Computed values

| Crystal | System | Theory | Remark | Result |
|---|---|---|---|---|
| an O vacancy in amorphous Ga-Zn oxide (Ga:Zn = 5:1) | mean over 18 sites with 3 Ga around the O site, Fermi level at the conduction band minimum, against ½O2 | HSE06 | a learned potential made the glass; not checked against measurements | formation energy in charge state +2 4.80 eV |
| HCl on Mo/N-terminated β-Mo2N(001) | - | rev-vdW-DF2 | this method missed its lab check; some starts fell apart, so it may be short-lived | adsorbate binding energy (negative = attractive) -0.44 eV |
| CH4* → CH3* + H* on Mo(321) precovered with 5.4 C/nm² | 1.11 nm² cell | RPBE//rev-vdW-DF2 | the layer has a lower arrangement that the search missed; the surface itself rearranges; counts from the reactant's rearranged layer; any barrier to entering the layer is left out | E_a,app (from the gas-phase reactant) 0.38 eV |
| α-cristobalite SiO2(101) with 4.9 single silanols per nm² | O atom (in C3H7O2Si; bonded to C and Si) of the adsorbed product of the step O-SiMe2(NMe2)* + HCOOH → O-SiMe2(O2CH)* + HNMe2 (earlier: SiMe2(NMe2)2 binds at O-H and loses NMe2 as HNMe2), coverage 0.61 per nm² | r2SCAN on r2SCAN+rVV10 geometries | the product may have lower forms | atoms-in-molecules (AIM) charge on O in the ground state -1.38 e; Q_Bader of O (final state, incl. core-hole charge) -0.78 e; adsorbate's uptake of Bader electrons in response to core ionisation (overstates the charge transfer) 0.09 |
| amorphous WO3 with 4.1 × 10¹⁴ OH/cm² (model of W native oxide) | HfCl4 adsorbed, 1.46 nm² cell, gas at 10 Pa | transition-state theory on ωB97M-V//r2SCAN+rVV10 | not checked against measurements; one patch of a glass that a learned potential made | base-10 logarithm of the equilibrium fractional coverage of the intact adsorbate at 250 °C, without reactions -2.0 |
| *C2H5 + *O → *C2H4 + *OH on Ni(111) | - | rev-vdW-DF2 | this method missed its lab check | energy barrier measured from the isolated adsorbed reactants 0.94 eV |
| the gas-phase dissociative ionization e⁻ + SiCl2Br → SiCl2 + Br⁺ + 2 e⁻ | - | B2GP-PLYP-D3(BJ)//ωB97X-D3(BJ) | not checked against measurements | thermochemical threshold E_th(0 K) 13.84 eV |
| bare W(110) slab | reaction [C5H4N]* + Mo(PhEt)2 → [C5H4N]Mo(PhEt)* + PhEt (Mo(PhEt)2 = bis(ethylbenzene)molybdenum) at a full inhibitor layer of pyridine (bound by pyridine → C5H4N* + ½ H2; 4.7 per nm²), 1.48 nm² cell | optB88-vdW//r2SCAN+rVV10 | not checked against measurements; a structure isn't fully relaxed; from a constrained structure, not a true saddle | ΔE‡ relative to the separated reactants 4.28 eV |
| amorphous oxide with a metal composition of In:Ga:Zn = 1:3:2 | O atom (bonded to 1 In and 2 Ga; 3.00 Å from the defect) at an O vacancy (charge 0; the missing O was bonded to 1 In, 1 Ga and 2 Zn; nearest metals Ga at 1.4 Å, Zn at 1.4 Å, In at 2.5 Å, Zn at 2.7 Å and Zn at 3.4 Å) | r2SCAN | not checked against measurements; a learned potential made the glass; with the core hole its sign may differ | O 1s XPS binding energy shift (initial-state approximation) referenced to the mean of all O sites in the defect-free film -0.20 eV; ΔE_B(O 1s, initial state) with respect to the same site in the defect-free cell -0.18 eV |
| the gas-phase dissociation SnMeI2⁺ → SnI2 + CH3⁺ | - | ωB97M-V//ωB97X-D3(BJ) | not checked against measurements | dissociation energy D_0 3.58 eV |
| reaction Ir(cyclo[CCH2CH2CHCHCH2CH2CH])* → Ir* + cyclo[CCH2CH2CHCHCH2CH2CH]* on Si-terminated IrSi(011) (axes b < a < c) | - | RPBE//rev-vdW-DF2 | only an estimate, as no saddle converged; the top lies below the separated reactants or products | transition-state energy relative to the adsorbed reactant 1.18 eV |
| one Ni-for-Si substitution 3.1 Å deep in PtSi(011) with Si termination | axes b < a < c, Ni relaxes off the site | r2SCAN+rVV10 on rescaled rev-vdW-DF2 geometries | the same calculation in rev-vdW-DF2 missed its lab check on pure metals | substitution energy E_sub (Ni from FM bulk Ni, Si to bulk Si) 1.07 eV; ΔE_seg (this site minus the equivalent site at 5.1 Å depth) 0.06 eV |